{"compound": "cleavage of the Si–C bond in SiF₃-CH(SiH₃)₂ (model cluster for SiC or SiCO) by aqueous HF₂⁻", "system": "3 extra explicit H2O, [etchant] = 1 M, associative pathway", "method": "r2SCAN-D4/SMD//B3LYP-D4", "remark": "this method missed its lab check", "ΔG‡(25 °C, largest rise from reactants or any earlier minimum) [kJ mol⁻¹]": 90.5, "log10(k_Eyring/s⁻¹) per bond at 25 °C with 1 mol/L etchant": -3.1}
{"compound": "HF₂⁻-induced splitting of the Si–N bond of the water-solvated silicon nitride cluster Si(OH)₃-NHSiH₃", "system": "1 M etchant, 3 more waters treated explicitly, associative channel, distinct from the lowest-lying path found", "method": "ωB97M-V/C-PCM//B3LYP-D4", "remark": "this method missed its lab check; ωB97M-V's Si-N barriers are far below those from measured etch rates", "ΔG‡(25 °C, largest rise from reactants or any earlier minimum) [kJ mol⁻¹]": 67.0}
{"compound": "reaction of H₃PO₄ with Si(NH₂)₃–N(CH₃)SiH₃ (model compound for SiCN) that cleaves the Si–N linkage in aqueous solution", "system": "3 extra explicit H2O, [etchant] = 1 M, associative pathway", "method": "r2SCAN-D4/SMD//B3LYP-D4", "remark": "this method missed its lab check; probably overstates the barrier, as another protonated group would leave first; ωB97M-V's Si-N barriers are far below those from measured etch rates", "ΔG‡(25 °C, largest rise from reactants or any earlier minimum) [kJ mol⁻¹]": 35.1, "log10(k_Eyring/s⁻¹) per bond at 25 °C with 1 mol/L etchant": 6.6}
{"compound": "splitting of Zn(OH)(H₂O)₂-OGa(OH)₂(H₂O) at the Zn-O linkage by aqueous HCl etchant (cluster model for IGZO, ITO and other In, Ga, Zn or Sn oxides)", "system": "3 additional explicit water molecules, 1 M preassociated etchant, incoming ligand binds to the metal first", "method": "ωB97M-V/C-PCM//B3LYP-D4", "remark": "this method missed its lab check; the metal has fewer neighbors than in many solids, so may react far more easily than its film; the metal may hold too few waters; ωB97M-V's barriers on metals are below measured ones; forms with a further bridge, which can be much lower, were left out", "ΔG‡(25 °C, largest rise from reactants or any earlier minimum) [kJ mol⁻¹]": 21.0, "log₁₀(k_TST/s⁻¹) per bond (25 °C, [preassociated etchant] = 1 M)": 9.1}
{"compound": "GeH(SiH₃)(OH)-H + HF (Ge-H cleavage in water, SiGe cluster model)", "system": "3 extra explicit H2O, [etchant] = 1 M, associative pathway", "method": "r2SCAN-D4/SMD//B3LYP-D4", "remark": "this method missed its lab check; ωB97M-V's barriers for Ge and SiGe are far above those from measured etch rates", "ΔG‡(25 °C, largest rise from reactants or any earlier minimum) [kJ mol⁻¹]": 105.4, "log10(k_Eyring/s⁻¹) per bond at 25 °C with 1 mol/L etchant": -5.7}
{"compound": "Ge–O bond cleavage in Ge(OH)₃-OGe(OH)₃ (GeO₂ cluster model) by HF₂⁻ and NH₄⁺ in aqueous solution", "system": "3 more waters included explicitly, 1 mol dm⁻³ etchant with its components already associated, proceeds associatively", "method": "ωB97M-V/SMD//B3LYP-D4", "remark": "this method missed its lab check", "ΔG‡(25 °C, largest rise from reactants or any earlier minimum) [kJ mol⁻¹]": 20.7, "log₁₀(k_TST/s⁻¹) per bond (25 °C, [preassociated etchant] = 1 M)": 9.2}
{"compound": "aqueous cleavage of the Si-N bond of Si(OPO(OH)2)(OH)2-NHSiH3 (a cluster model of nitride in phosphoric acid) by HF", "system": "3 extra explicit H2O, [etchant] = 1 M, associative pathway", "method": "LC-ωPBE-D3(BJ)/SMD//B3LYP-D4", "remark": "this method missed its lab check; ωB97M-V's Si-N barriers are far below those from measured etch rates", "ΔG‡(25 °C, largest rise from reactants or any earlier minimum) [kJ mol⁻¹]": 27.8, "log10(k_Eyring/s⁻¹) per bond at 25 °C with 1 mol/L etchant": 7.9}
{"compound": "HF-mediated Si–O bond cleavage of Si(OH)₃-OH in water", "system": "1 M etchant, 3 more waters treated explicitly, associative channel, distinct from the lowest-lying path found", "method": "PBE0-D3(BJ)/SMD//B3LYP-D4", "remark": "this method missed its lab check", "ΔG‡(25 °C, largest rise from reactants or any earlier minimum) [kJ mol⁻¹]": 68.6}
{"compound": "NH₂O⁻-induced splitting of the Si–N bond of the water-solvated silicon nitride cluster Si(NH₂)₃-NH₂", "system": "3 extra explicit H2O, [etchant] = 1 M, associative pathway", "method": "r2SCAN-D4/SMD//B3LYP-D4", "remark": "this method missed its lab check; ωB97M-V's Si-N barriers are far below those from measured etch rates", "ΔG‡(25 °C, largest rise from reactants or any earlier minimum) [kJ mol⁻¹]": 50.4, "log10(k_Eyring/s⁻¹) per bond at 25 °C with 1 mol/L etchant": 4.0}
{"compound": "aqueous Si(OH)₃-CH₂CH₂SiH₃ + F⁻ reaction (Si-C cleavage, SiC or SiCO cluster model)", "system": "3 extra explicit H2O, [etchant] = 1 M, associative pathway", "method": "ωB97M-V/SMD//B3LYP-D4", "remark": "this method missed its lab check", "ΔG‡(25 °C, largest rise from reactants or any earlier minimum) [kJ mol⁻¹]": 166.2, "log10(k_Eyring/s⁻¹) per bond at 25 °C with 1 mol/L etchant": -16.3, "dilute-limit log k at 25 °C (k = second-order Eyring rate constant per bond in M⁻¹ s⁻¹)": -16.3}
{"compound": "the aqueous cleavage of the Si-Ge bond of Si(GeH3)(OH)2-GeH3 (a cluster model of SiGe) by water", "system": "3 further explicit waters, in pure water, an alternative to the lowest path found, direct path with no adduct", "method": "ωB97M-V/C-PCM//B3LYP-D4", "remark": "this method missed its lab check; ωB97M-V's barriers for Ge and SiGe are far above those from measured etch rates", "ΔG‡(25 °C, largest rise from reactants or any earlier minimum) [kJ mol⁻¹]": 86.7}
{"compound": "Si–O bond cleavage in Si(OH)₃-OSi(OH)₃ (SiO₂ cluster model) by HF₂⁻ and NH₄⁺ in aqueous solution", "system": "3 more waters included explicitly, 1 mol dm⁻³ etchant with its components already associated, proceeds associatively", "method": "r2SCAN-D4/SMD//B3LYP-D4", "remark": "this method missed its lab check", "ΔG‡(25 °C, largest rise from reactants or any earlier minimum) [kJ mol⁻¹]": 45.0, "log₁₀(k_TST/s⁻¹) per bond (25 °C, [preassociated etchant] = 1 M)": 4.9}
{"compound": "Si–Si scission by NH₃(aq) in SiH₃-SiH₃ (Si cluster model)", "system": "1 M etchant, +3 explicit H2O, direct reaction, no adduct formed", "method": "ωB97M-V/SMD//B3LYP-D4", "remark": "this method missed its lab check", "ΔG‡(25 °C, largest rise from reactants or any earlier minimum) [kJ mol⁻¹]": 143.9, "log10(k_Eyring/s⁻¹) per bond at 25 °C with 1 mol/L etchant": -12.4, "dilute-limit log k at 25 °C (k = second-order Eyring rate constant per bond in M⁻¹ s⁻¹)": -12.4}
{"compound": "the aqueous cleavage of the B-O bond of B(OH)2-OSi(OH)3 (a cluster model of borosilicate glass) by HCl", "system": "3 further explicit waters, etchant at 1 mol/L, its parts already together, an alternative to the lowest path found, direct path with no adduct", "method": "ωB97M-V/SMD//B3LYP-D4", "remark": "this method missed its lab check", "ΔG‡(25 °C, largest rise from reactants or any earlier minimum) [kJ mol⁻¹]": 93.7}
{"compound": "HF₂⁻ attack on a Ge(SiH₃)(OH)₂-SiH₃ cluster representing SiGe with Ge–Si bond rupture in aqueous medium", "system": "1 further explicit water, etchant at 1 mol/L, associative path", "method": "r2SCAN-D4/SMD//B3LYP-D4", "remark": "this method missed its lab check; rough, as its top isn't a saddle; with so few waters the separated reactants lie too high, so the etchant seems too reactive; ωB97M-V's barriers for Ge and SiGe are far above those from measured etch rates", "ΔG‡(25 °C, largest rise from reactants or any earlier minimum) [kJ mol⁻¹]": 127.1, "log10(k_Eyring/s⁻¹) per bond at 25 °C with 1 mol/L etchant": -9.5}
{"compound": "reaction of HCl with SiH₂(GeH₃)–GeH₃ (model compound for SiGe) that cleaves the Si–Ge linkage in aqueous solution", "system": "direct mechanism with no adduct intermediate, 3 additional explicit waters, preformed etchant complex at 1 mol/L", "method": "r2SCAN-D4/SMD//B3LYP-D4", "remark": "this method missed its lab check; rough, as its top isn't a saddle; ωB97M-V's barriers for Ge and SiGe are far above those from measured etch rates", "ΔG‡(25 °C, largest rise from reactants or any earlier minimum) [kJ mol⁻¹]": 118.8, "log₁₀(k_TST/s⁻¹) per bond (25 °C, [preassociated etchant] = 1 M)": -8.0}
{"compound": "reaction of HCl with ZrF₃–OZr(OH)₃ (model compound for ZrO₂) that cleaves the Zr–O linkage in aqueous solution", "system": "3 additional explicit water molecules, 1 M preassociated etchant, incoming ligand binds to the metal first", "method": "LC-ωPBE-D3(BJ)/SMD//B3LYP-D4", "remark": "this method missed its lab check; the metal has fewer neighbors than in many solids, so may react far more easily than its film; the metal may hold too few waters; ωB97M-V's barriers on metals are below measured ones; forms with a further bridge, which can be much lower, were left out", "maximum Gibbs energy rise from the reactants or any on- or off-path minimum to a later transition state at 25 °C [kJ mol⁻¹]": 57.7, "log₁₀(k_TST/s⁻¹) per bond (25 °C, [preassociated etchant] = 1 M)": 2.7}
{"compound": "aqueous-phase oxidation by peroxyacetic acid of the Si-Si bond in silicon modeled as a SiF₃-Si(SiH₃)₃ cluster", "system": "multistep oxidation in 1 M etchant with 3 extra explicit solvent waters", "method": "ωB97M-V/C-PCM//B3LYP-D4", "remark": "this method missed its lab check", "ΔG‡(25 °C, largest rise from reactants or any earlier minimum) [kJ mol⁻¹]": 59.7, "log10(k_Eyring/s⁻¹) per bond at 25 °C with 1 mol/L etchant": 2.3}
{"compound": "Si-N bond-breaking reaction in wet etching of silicon nitride (modeled as a Si(NH₂)₃-N(SiH₃)₂ cluster) by aqueous HF₂⁻ with NH₄⁺", "system": "3 more waters included explicitly, 1 mol dm⁻³ etchant with its components already associated, proceeds associatively", "method": "ωB97M-V/SMD//B3LYP-D4", "remark": "this method missed its lab check; probably overstates the barrier, as another protonated group would leave first; a lower path may exist; ωB97M-V's Si-N barriers are far below those from measured etch rates", "maximum Gibbs energy rise from the reactants or any on- or off-path minimum to a later transition state at 25 °C [kJ mol⁻¹]": 103.1, "log₁₀(k_TST/s⁻¹) per bond (25 °C, [preassociated etchant] = 1 M)": -5.3}
{"compound": "the aqueous cleavage of the Sb-O bond of Sb(OH)2-OSb(OH)2 (a cluster model of the native oxide of a III-V compound of Sb) by OH⁻", "system": "3 further explicit waters, etchant at 1 mol/L, an alternative to the lowest path found, associative path", "method": "ωB97M-V/C-PCM//B3LYP-D4", "remark": "this method missed its lab check", "ΔG‡(25 °C, largest rise from reactants or any earlier minimum) [kJ mol⁻¹]": 27.1}
{"compound": "HF₂⁻ attack on an In(OH)₂(H₂O)-OIn(OH)₂(H₂O) cluster representing In₂O₃ with In–O bond rupture in aqueous medium", "system": "with 3 extra explicit water molecules and 1 M etchant, route where the new group first attaches to the metal", "method": "PBE0-D3(BJ)/SMD//B3LYP-D4", "remark": "this method missed its lab check; the metal has fewer neighbors than in many solids, so may react far more easily than its film; the metal may hold too few waters; ωB97M-V's barriers on metals are below measured ones; forms with a further bridge, which can be much lower, were left out", "ΔG‡(25 °C, largest rise from reactants or any earlier minimum) [kJ mol⁻¹]": 28.6, "log10(k_Eyring/s⁻¹) per bond at 25 °C with 1 mol/L etchant": 7.8}
{"compound": "aqueous Ge(SiH₃)(OH)₂-SiH₃ + F⁻ reaction (Ge–Si cleavage, SiGe cluster model)", "system": "2 extra explicit H2O, [etchant] = 1 M, associative pathway", "method": "PBE0-D3(BJ)/SMD//B3LYP-D4", "remark": "this method missed its lab check; ωB97M-V's barriers for Ge and SiGe are far above those from measured etch rates", "ΔG‡(25 °C, largest rise from reactants or any earlier minimum) [kJ mol⁻¹]": 108.5, "log10(k_Eyring/s⁻¹) per bond at 25 °C with 1 mol/L etchant": -6.2}
{"compound": "the aqueous cleavage of the W-O bond of WO2(OH)-OWO2OH (a cluster model of WO3) by OH⁻", "system": "6 further explicit waters, etchant at 1 mol/L, hydrolysis", "method": "r2SCAN-D4/SMD//B3LYP-D4", "remark": "this method missed its lab check; the metal has fewer neighbors than in many solids, so may react far more easily than its film; the metal may hold too few waters; ωB97M-V's barriers on metals are below measured ones; forms with a further bridge, which can be much lower, were left out", "ΔG‡(25 °C, largest rise from reactants or any earlier minimum) [kJ mol⁻¹]": 15.5, "log10(k_Eyring/s⁻¹) per bond at 25 °C with 1 mol/L etchant": 10.1}
{"compound": "Si–C bond cleavage by aqueous F⁻ in the low-k organosilicate cluster model SiF₃-CH₃", "system": "2 extra explicit H2O, [etchant] = 1 M, associative pathway", "method": "ωB97M-V/C-PCM//B3LYP-D4", "remark": "this method missed its lab check", "ΔG‡(25 °C, largest rise from reactants or any earlier minimum) [kJ mol⁻¹]": 128.1, "log10(k_Eyring/s⁻¹) per bond at 25 °C with 1 mol/L etchant": -9.6}